Calculated properties

## reaction Ti(N(CH3)2)2Cl2* → Ti(N(CH3)2)Cl2* + N(CH3)2* on Al-terminated Al3Ti(110) precovered with 2.9 N(CH3)2 per nm², slab area 1.4 × 10⁻¹⁴ cm² per cell
rev-vdW-DF2 results
remark: the layer rearranges into a higher form than its reference, and a lower one may exist
TS Ti···N distance (bond cleavage): 2.93 Å
magnitude of the imaginary vibrational wavenumber at the saddle point, slab kept rigid: 50 1/cm
change in forward activation energy on including zero-point energy: 0.02 eV

## zinc-blende ZnS, Pd at the Zn position (Pd(Zn)), chemical potentials referenced to the elemental phases
HSE06 results
remark: a hybrid suits this metal reservoir poorly; not checked against measurements
formation energy with the Fermi level at midgap: 2.58 eV
stable charge state q at midgap EF: -1 e
E_form at the VBM (q = +1): 2.13 eV
E_form at the VBM (q = 0): 2.61 eV
E_form at the VBM (q = -1): 4.27 eV
E_form at the VBM (q = -2): 7.37 eV

## Si3N4(0001) (β phase, NH2: 6.0 nm⁻², NH: 6.0 nm⁻²), N atom (in BClH3N2; bonded to 2 H and N; donating an H bond to N) of the adsorbed product of the step N-BCl2* + N2H4 → N-BCl(NHNH2)* + HCl (earlier: BCl3 binds at N-H and loses Cl as HCl), coverage = 0.67/nm2
HSE06 ΔSCF on r2SCAN+rVV10 geometries results
remark: not checked against measurements; the product may have lower forms
N 1s binding energy minus that of N bonded to 2 H and N in gaseous N2H4: -2.44 eV

## the aqueous conversion of [Hf(C2H5O2)(OH)(H2O)6]²⁺ (dodecahedral, singlet, ligand bound by 1 alcohol O, protonated at alcohol O) to [Hf(C2H5O2)(OH)(H2O)5]²⁺ (pentagonal bipyramidal, singlet, ligand bound by 1 alcohol O, protonated at alcohol O), balanced by liquid water; ligand, in any protonation state: ethylene glycol
ωB97M-V/SMD//B3LYP-D4 with no outer waters results
remark: not checked against measurements
standard-state Gibbs free energy change (25 °C): -7.5 kJ/mol